Computed values

Within r2SCAN, monoclinic VNi3Ag2O8 (Cc, no. 9) is found to have a magnetization M of 0.0 μB/atom.
tetragonal Pr2CuO4 (praseodymium cuprate) (I4/mmm, no. 139) (+1.2% [100]/[001] shear strain) was studied in PBEsol, where its magnetization M equals 0.5 μB/atom.
tetragonal PtRuMn6C2 (P4/mmm, no. 123) (using the Mn6RuPtN2 cell parameters) was studied in LDA, where its magnetization M equals 0.0 μB/atom.
RuCoH3 (Cmcm) was studied in revPBE, where its magnetization M equals 0.4 μB/atom.
orthorhombic CoFeB (Ima2, no. 46) ((001) in-plane biaxial strain of +0.75%) was studied in LDA, where its magnetization M equals 0.9 μB/atom.
ScVTe4 (P-6m2) was studied in PBE+D3(BJ), where its magnetization M equals 0.2 μB/atom.
Within PBE, tetragonal SnMnCu2O4 (I-42m, no. 121) is found to have a magnetization M of 0.6 μB/atom.
Within r2SCAN, Sr3V2ReO9 (C2) is found to have a magnetization M of 0.0 μB/atom.